Simulation summary

Q: What does vdW-DF3-opt2 give for WTiS in P4/nmm (NM calculation)?
A: The V/N is 15.7 Å^3/atom.

Q: What does r²SCAN give for U2MnN4 in I4/mmm?
A: The V/N is 12.1 Å^3/atom.